dimerized Si(100)-(2×1) surface saturated with one H atom per dimer atom, reaction Ge2H6 → GeH2(GeH3)* + H* (opening one of the surface's Si-Si bonds), 1.18 nm² periodic slab model
functional: r2SCAN+rVV10
remark: not checked against measurements
reaction energy to the adsorbed products, relative to the separated reactants: -0.49 eV

rock-salt Al0.75Sc0.25N doped with 12.5 at.% Lu (cation basis), zero stress, one Al30Sc12Lu6N48 special quasirandom structure (SQS)
functional: DFT-r2SCAN
remark: the same calculation in HSE06 missed its lab check
computed Eg (counting any defect levels): 1.30 eV

the gas-phase dissociation AuMe(PMe3) → AuMe + PMe3
functional: B2GP-PLYP-D3(BJ)//ωB97X-D3(BJ)
remark: not checked against measurements
0 K bond dissociation energy: 2.10 eV

Ca-doped monoclinic HfO2 (P21/c) with Ca on 6.25% of cation sites and charge-compensating vacancies on 3.12% of O sites, coherent with the (001) plane of the polar phase at +2% biaxial strain, in its own most stable orientation, one SQS supercell (Hf30Ca2O62)
functional: DFT (LDA)
remark: not checked against measurements
pseudocubic short-axis length: 5.080 angstrom
intermediate pseudo-cubic cell parameter: 5.094 angstrom
largest of the three pseudocubic cell lengths: 5.294 angstrom